Calculated properties

Crystal & System & Functional & Remark & ¹⁷O NMR quadrupolar coupling parameter C_Q [MHz] \\
\hline
amorphous InGaZnO4 & O atom (bonded to 2 In and 1 Zn at 1.94 to 2.13 Å), defect-free, quenched sample 2 & HSE06 on r2SCAN geometries & such values missed their lab check; a learned potential made the glass & 5.61 \\